## RuPSe (P2$_1$/c), holes in the valence band
r2SCAN + SOC results
remark: The undoped crystal's own electrons and holes change the coefficient by 10 μV/K or more up to 10¹⁹ per cm³ at 600 K and up to 10²⁰ at 900 K, and the second set's often at heavier doping and lower temperature too. Those values hang on the gap, and on giving electrons and holes the same relaxation time. r2SCAN usually makes a gap too narrow. HSE06 gives these bands a gap of 0.81 eV
Seebeck coefficient at 300 K (doping 1e+18 per cm³): 469 μV/K
Seebeck coefficient at 300 K (doping 1e+19 per cm³): 277 μV/K
Seebeck coefficient at 300 K (doping 1e+20 per cm³): 111 μV/K
Seebeck coefficient at 300 K (doping 1e+21 per cm³): 37 μV/K

## Ba3Hf2O5S2 (I4/mmm), electrons
HSE06 + SOC results
Seebeck coefficient at 300 K (doping 1e+18 per cm³): -542 μV/K
Seebeck coefficient at 300 K (doping 1e+19 per cm³): -344 μV/K
Seebeck coefficient at 300 K (doping 1e+20 per cm³): -157 μV/K
Seebeck coefficient at 300 K (doping 1e+21 per cm³): -42 μV/K

## sodium platinum oxide (NaPt$_3$O$_4$) (Pm$\bar{3}$n), conduction electrons
r2SCAN + SOC results
remark: The undoped crystal's own electrons and holes change the coefficient by 10 μV/K or more up to 10²¹ per cm³ at 300 K, up to 10²¹ at 600 K and up to 10²¹ at 900 K, and the second set's often at heavier doping and lower temperature too. Those values, of which some even have their sign reversed, hang on the overlap, and on giving electrons and holes the same relaxation time. r2SCAN can close a real gap
Seebeck coefficient at 300 K (doping 1e+18 per cm³): 4 μV/K
Seebeck coefficient at 300 K (doping 1e+19 per cm³): 4 μV/K
Seebeck coefficient at 300 K (doping 1e+20 per cm³): 5 μV/K
Seebeck coefficient at 300 K (doping 1e+21 per cm³): 7 μV/K

## CuAl$_3$P$_2$Se$_2$ (P$\bar{4}$m2), holes in the valence band
HSE06 + SOC results
Seebeck coefficient at 300 K (doping 1e+18 per cm³): 591 μV/K
Seebeck coefficient at 300 K (doping 1e+19 per cm³): 396 μV/K
Seebeck coefficient at 300 K (doping 1e+20 per cm³): 220 μV/K
Seebeck coefficient at 300 K (doping 1e+21 per cm³): 97 μV/K

## HgZnTe2 (P-4m2), holes
r2SCAN + SOC results
remark: The undoped crystal's own electrons and holes change the coefficient by 10 μV/K or more up to 10¹⁸ per cm³ at 600 K and up to 10¹⁹ at 900 K, and the second set's often at heavier doping and lower temperature too. Those values, of which some even have their sign reversed, hang on the gap, and on giving electrons and holes the same relaxation time. r2SCAN usually makes a gap too narrow. HSE06 gives these bands a gap of 0.67 eV
Seebeck coefficient at 300 K (doping 1e+18 per cm³): 340 μV/K
Seebeck coefficient at 300 K (doping 1e+19 per cm³): 192 μV/K
Seebeck coefficient at 300 K (doping 1e+20 per cm³): 96 μV/K
Seebeck coefficient at 300 K (doping 1e+21 per cm³): 26 μV/K

## Hg$_2$GeSiP$_4$ (I$\bar{4}$), holes in the valence band
r2SCAN + SOC results
remark: The undoped crystal's own electrons and holes change the coefficient by 10 μV/K or more up to 10¹⁸ per cm³ at 900 K, and the second set's often at heavier doping and lower temperature too. Those values hang on the gap, and on giving electrons and holes the same relaxation time. r2SCAN usually makes a gap too narrow. HSE06 gives these bands a gap of 1.43 eV
Seebeck coefficient at 300 K (doping 1e+18 per cm³): 396 μV/K
Seebeck coefficient at 300 K (doping 1e+19 per cm³): 226 μV/K
Seebeck coefficient at 300 K (doping 1e+20 per cm³): 125 μV/K
Seebeck coefficient at 300 K (doping 1e+21 per cm³): 55 μV/K

## TlH5P2O8 (C2/c), electrons
r2SCAN + SOC results
Seebeck coefficient at 300 K (doping 1e+18 per cm³): -628 μV/K
Seebeck coefficient at 300 K (doping 1e+19 per cm³): -431 μV/K
Seebeck coefficient at 300 K (doping 1e+20 per cm³): -245 μV/K
Seebeck coefficient at 300 K (doping 1e+21 per cm³): -94 μV/K

## ZnPSeS$_2$ (C2/m), holes in the valence band
r2SCAN + SOC results
Seebeck coefficient at 300 K (doping 1e+18 per cm³): 572 μV/K
Seebeck coefficient at 300 K (doping 1e+19 per cm³): 375 μV/K
Seebeck coefficient at 300 K (doping 1e+20 per cm³): 190 μV/K
Seebeck coefficient at 300 K (doping 1e+21 per cm³): 45 μV/K